DFT results

1. Zn$_{3}$CdS$_{3}$Se (Cm, #8), (001) plane strained biaxially by +0.8%: r2SCAN meta-GGA (remark: without LO-TO splitting) highest-frequency Γ mode without LO–TO splitting 320 1/cm
2. ordered PbSe$_{0.75}$Te$_{0.25}$ (P4mm, #99): DFT-LDA (remark: doubtful: it includes the strain energy of another functional's geometry) heat of formation -0.44 eV per atom
3. Co$_{6}$WNb (P$\bar{6}$m2, #187), ferromagnetically ordered: DFT (PBE) density of states within about 0.2 eV of the Fermi energy 0.837 states/eV per atom, spin polarization around the Fermi energy 7.13 %, maximum spin magnetic moment on a single atom 0.424 μ_B
4. NbAlMn$_{2}$S$_{6}$ (R3, #146): PET-OMat-S (machine-learned potential) volume 18.2 Å³/atom